Crystal  Space group  System  Method  Calculated band-gap energy [eV]  lab value
palladium silicide  Fm-3m  -  GW (G0W0 from PBEsol)  0.00  Pd2Si (P-62m): band gap = 0 eV (a metal, no gap)
C4H12Br4CuN2  C2/c  -  r²SCAN+D4  0.98  -
carbon dioxide-III  -  at 2 GPa  rVV10  6.39  -
BaSrSn2Br12  R-3m  -  HSE06  2.37  -